Computed values

compound	space group	theory	V/N [A^3/atom]
SrBi$_2$O$_4$	C2/m, #12	r²SCAN+rVV10	17.8